Computed values

According to LAK, HNiTe2 (space group Pmn2_1, #31) has an optical reflectivity at a wavelength of 589 nm of 42.98 %, a 589 nm refractive index of 2.560, a 193 nm refractive index of 1.879 and a 193 nm extinction coefficient of 1.423.